Calculated properties

## Nb3Al2C (space group No. 213), W-on-Nb substitution, 1/12 substitution
DFT (r2SCAN) results
unit-cell parameter a: 7.070 angstrom
average distance from the impurity site to the 2 nearest atoms: 2.163 angstrom
change in cell volume per atom: -0.905 %

## CrSeBr, S-on-Se substitution in a sheet, 1/12 substitution
hybrid DFT (HSE06) results
unit-cell parameter a: 3.609 angstrom
lattice constant b: 5.014 angstrom
vertical height h between the lowest and highest atoms: 5.710 angstrom
average distance from the impurity site to the 4 nearest atoms: 2.441 angstrom
ΔA_atom/A_atom: -0.644 %

## ordered MoSe1.5Te0.5 (space group No. 187)
r²SCAN+D3(BJ) results
unit-cell parameter a: 3.357 angstrom
lattice constant c: 26.56 angstrom

## TaMnNi14 (space group No. 123)
DFT (PBEsol) results
unit-cell parameter a: 4.980 angstrom
lattice constant c: 7.003 angstrom

## Mg2WRh3 (space group No. 123)
DFT (r2SCAN) results
unit-cell parameter a: 2.925 angstrom
lattice constant c: 10.30 angstrom

## ordered TiCl1.5I1.5 (space group No. 38), Ru-on-Ti substitution, 1/8 substitution
r²SCAN+D3(BJ) results
remark: doubtful: the cells may differ in a second way, such as a distortion that only some of them made, so their differences needn't come from the stated change
unit-cell parameter a: 6.084 angstrom
lattice constant b: 11.73 angstrom
lattice constant c: 6.929 angstrom
average distance from the impurity site to the 7 nearest atoms: 2.566 angstrom
change in cell volume per atom: 0.352 %

## Mg2IrCuO6 (space group No. 146)
DFT (r2SCAN) results
unit-cell parameter a: 5.086 angstrom
lattice constant c: 13.58 angstrom

## MnGa (space group R-3m), Hg substituting for Ga (site 2 of 3), 1 in 13
DFT (r2SCAN) results
unit-cell parameter a: 12.80 angstrom
lattice constant c: 8.023 angstrom
average distance from the impurity site to the 13 nearest atoms: 2.915 angstrom
change in cell volume per atom: 3.079 %